Within GFN1-xTB (tight binding), Ti8C6SbAs [P2/m] is found to have an enthalpy of mixing ΔH_mix from the R-3m end members Ti4C3As and Ti4C3Sb of 23.46 meV atom⁻¹.